Task: estimate the r2SCAN with HSE06 band edges result for a Te-on-Ba antisite defect in BaW2TeO9 (P2_1, monoclinic) (remark: further charges may be stable).
Answer: E(+2/0) - E_VBM 2.92 eV and E_CBM - E(+2/0) 1.69 eV

Task: estimate the r2SCAN with spin–orbit coupling result for ScCo12B6 (R-3m, rhombohedral).
Answer: Sc orbital moment for magnetization along the a axis -0.008 μ_B

Task: estimate the r²SCAN result for IrPd4Zn5 (P4/mmm, tetragonal).
Answer: Vzz at the Ir nucleus 4.18 ×10²¹ V/m², EFG asymmetry parameter η at the Ir site 0.00, magnitude of CQ(Ir) 82.4 MHz and highest ν_NQR(Ir) 41.2 MHz

Q: What does r2SCAN with HSE06 band edges give for Nb on the Mo site in ZnMo2O7 (P2_1, monoclinic) (2a (0.39, 0.62, 0.34), allowed μi giving the lowest defect ΔHf) (remark: further charges may be stable)?
A: The E_f(q = 0, EF = E_VBM) is 2.30 eV and the E_f(q = -1, EF = E_VBM) is 4.04 eV.

Task: estimate the HSE06 with spin–orbit coupling result for conduction electrons in strontium titanate (SrTiO3) (P2_1/m, monoclinic) (remark: The electrons are so heavy that they may hop rather than move in bands, which the calculation assumes).
Answer: thermopower at 900 K for a doping level of 1e+18 cm⁻³ -874 μV K⁻¹, thermopower at 900 K for a doping level of 1e+19 cm⁻³ -676 μV K⁻¹, thermopower at 900 K for a doping level of 1e+20 cm⁻³ -478 μV K⁻¹ and thermopower at 900 K for a doping level of 1e+21 cm⁻³ -283 μV K⁻¹

Task: estimate the r2SCAN+rVV10 result for Dy(OH)2Cl (P2_1/m, monoclinic) (temp. 300 K).
Answer: median mean free path (MFP) of heat-conducting phonons 22 nm

Task: estimate the r²SCAN result for ZnMnSe2 (P3m1).
Answer: one-dimensional rms displacement of Zn atoms at 0 K 0.050 angstrom, one-dimensional rms displacement of Mn atoms at 0 K 0.052 angstrom and one-dimensional rms displacement of Se atoms at 0 K 0.044 angstrom

Task: estimate the r2SCAN with HSE06 band edges result for a vanadium-on-Bi antisite defect in Sr2BiV3O11 (P-1, triclinic) (at the defect's most favorable μ limit) (remark: further charges may be stable).
Answer: E_f(q = +2, EF = E_VBM) -3.13 eV, E_f(q = +1, EF = E_VBM) -1.54 eV, E_f(q = 0, EF = E_VBM) 0.63 eV and E_f(q = -1, EF = E_VBM) 3.84 eV